## rubidium hexafluororuthenate(V) [R-3m]
PET-OMat-S (machine-learned potential) results
compression modulus: 14 GPa